First-principles data

Formula, Space group, Method, Result
BaCaPa2O7, I-4m2, r²SCAN, E_above_hull 98 meV atom⁻¹; atomisation energy per atom 6.97 eV atom⁻¹; volumetric mass density 6.43 g/cm^3; formation enthalpy with spin-orbit coupling -3.650 eV atom⁻¹
ordered BaZn2Sn0.5Si1.5, P4mm, r²SCAN, imaginary part of the interband dielectric function at 0.5 eV 18; imaginary part of the interband dielectric function at 0.75 eV 15; imaginary part of the interband dielectric function at 1 eV 13; imaginary part of the interband dielectric function at 1.25 eV 18; imaginary part of the interband dielectric function at 1.5 eV 19; imaginary part of the interband dielectric function at 2 eV 21
K2RaU2O7, I4/mmm, HSE06, max. abs. magnetic moment per U atom (within atomic spheres) 0.82 μB
ScCu2Zn10, Fmmm, r²SCAN, bare conduction-electron plasma energy E_p 5.44 eV; unscreened plasma energy (minimum over polarisation directions) 5.10 eV; lowest plasmon energy 12.61 eV; −Re(ε)/Im(ε) at a wavelength of 633 nm 0.27; solar energy absorption of an opaque layer 32 %; daylight transmittance of a 10 nm film 22 %